V_As near the interface of coherently strained In0.5Ga0.5As on InP(001) (depth in In0.5Ga0.5As = 6.6 Å relative to interface 1, first-shell neighbours 2×Ga, 2×In) was studied in HSE06 (remark: one site in one model; one charge is only metastable; not converged with the cell's size; this method missed its lab check; includes rebonding), where its vertical charge transition level above the In0.5Ga0.5As VBM (charge 0 → -1) equals 1.09 eV, its E(q = -1, geometry of q = 0) − E(q = -1, relaxed geometry) equals 0.40 eV, its vertical charge transition level above the In0.5Ga0.5As VBM (charge -1 → 0) equals 0.38 eV, its E(q = 0, geometry of q = -1) − E(q = 0, relaxed geometry) equals 0.31 eV and its mass-weighted distortion ΔQ (0/-1) equals 8.1 amu^½ Å.
an As vacancy near the interface of Al2O3 on In0.5Ga0.5As(110) (0.6 Å into the In0.5Ga0.5As from interface 1, the upper (110) face of In0.5Ga0.5As against Al2O3, at a site bonded to 1 Al + 2 Ga + 1 In) was studied in HSE06 (remark: one site in one model; one charge is only metastable; this method missed its lab check; includes rebonding), where its vertical charge transition level above the In0.5Ga0.5As VBM (charge +1 → 0) equals 1.19 eV, its E(q = 0, geometry of q = +1) − E(q = 0, relaxed geometry) equals 0.65 eV, its vertical charge transition level above the In0.5Ga0.5As VBM (charge 0 → +1) equals -0.06 eV, its E(q = +1, geometry of q = 0) − E(q = +1, relaxed geometry) equals 0.59 eV and its mass-weighted distortion ΔQ (+1/0) equals 11.3 amu^½ Å.
Within HSE06, V_As near the interface of coherently strained In0.5Al0.5As on In0.5Ga0.5As(001) (depth in In0.5Ga0.5As = 6.6 Å relative to interface 1, first-shell neighbours 2×Ga, 2×In) (remark: one site in one model; one charge is only metastable; not converged with the cell's size; this method missed its lab check; includes rebonding) is found to have a vertical charge transition level above the In0.5Ga0.5As VBM (charge 0 → -1) of 1.08 eV, an E(q = -1, geometry of q = 0) − E(q = -1, relaxed geometry) of 0.40 eV, a vertical charge transition level above the In0.5Ga0.5As VBM (charge -1 → 0) of 0.39 eV, an E(q = 0, geometry of q = -1) − E(q = 0, relaxed geometry) of 0.30 eV and a mass-weighted distortion ΔQ (0/-1) of 7.7 amu^½ Å.